Computed values

bare (111)-oriented copper surface, ordered monolayer of the sulfonic acid C10H5F17O3S (R-SO3H → RSO3* + ½ H2, R = 1H,1H,2H,2H-perfluorodecyl), 3.64 molecules per nm², 2 per cell
functional: rev-vdW-DF2
remark: not checked against measurements
reaction energy per molecule (from the uncoated surface and the gas, negative if favourable): -1.70 eV
reaction energy per area (from the uncoated surface and the gas, negative if favourable): -6.2 eV/nm²
work function of the uncoated surface: 5.05 eV

OH-terminated α-Al₂O₃(0001) with a bridging OH density of 15.3 nm⁻², ordered monolayer of the silanetriol C12H28O3Si (O-H* + R-Si(OH)3 → O-Si(OH)2R* + H2O, R = dodecyl), 5.11 molecules per nm², 1 per cell
functional: r²SCAN+rVV10 on rev-vdW-DF2 geometries
remark: not checked against measurements; the silanes aren't cross-linked
reaction energy per molecule (from the uncoated surface and the gas, negative if favourable): -0.92 eV

bare monoclinic HfO₂(-111) substrate, ordered monolayer of the thiol C12H10S (R-SH → RS* + H*, R = biphenyl-4-yl, H* on a surface anion), 4.58 molecules per nm², 2 per cell
functional: r²SCAN+rVV10 on rev-vdW-DF2 geometries
remark: not checked against measurements; protons moved, so the layer isn't quite the equation's product
reaction energy per molecule (from the uncoated surface and the gas, negative if favourable): -1.75 eV

bare (110)-oriented molybdenum surface, ordered monolayer of the thiol C10H5F17S (R-SH → RS* + ½ H2, R = 1H,1H,2H,2H-perfluorodecyl), 3.58 molecules per nm², 1 per cell
functional: rev-vdW-DF2
remark: not checked against measurements
reaction energy per molecule (from the uncoated surface and the gas, negative if favourable): -3.07 eV
reaction energy per area (from the uncoated surface and the gas, negative if favourable): -11.0 eV/nm²
work function of the uncoated surface: 4.86 eV